PBE+D3(BJ) run on chalcopyrite ZnSnP2 finished: calculated band gap E_g = 0.90 eV [expt.: band gap 1.66 eV (298 K, direct)]
PBEsol run on aluminum nitride AlN, ultrathin sheet, uniaxial strain ε_xx = -0.8%, x ∥ shortest lattice vector finished: mean nearest-neighbour distance = 1.795 angstrom, vertical height h between the lowest and highest atoms = 0.000 angstrom, shortest bond length from N to its first coordination sphere = 1.795 angstrom, longest N bond length in the first coordination shell = 1.797 angstrom, lateral strain ε_lat (in-plane) = 0.376 %
PBE run on Li4AgInSn2 (R-3m) finished: DOS within ~0.2 eV of E_F = 0.316 states/eV per atom
r2SCAN run on Zn4S3Se (Pm) finished: hole effective mass (harmonic mean over directions) = 0.427 mₑ
LDA run on Ba2OBr2 (No. 72) finished: E_form = -2.76 eV per atom
PBE run on strontium tin titanium oxide Sr2SnTiO6 (No. 123) finished: E_form = -2.64 eV per atom
MACE-MPA-0 (machine-learned potential) run on lead hafnium titanium oxide Pb2HfTiO6 (No. 44) finished: mean atomic volume = 13.8 Å^3/atom
r2SCAN run on niobium titanium oxide NbTi3O8 (No. 25), (010)-plane biaxial strain: +2.4% finished: mean atomic volume = 17.9 Å^3/atom
r2SCAN run on D03 Fe3Al, 2.5 GPa (remark: doubtful; without LO-TO splitting) finished: maximum zone-center phonon frequency (no LO-TO splitting) = 365 1/cm
HSE06@PBE run on BAlN2 (C2) finished: calculated direct band gap = 4.025 eV
PBEsol run on PbSi3C2Ge2 (P3m1) finished: DOS within ~0.2 eV of E_F = 0.214 states/eV per atom
WC run on NbWCN (No. 156), +2.4% equibiaxial strain in (0001), other strain components zero finished: DOS within ~0.4 eV of E_F = 0.419 states/eV per atom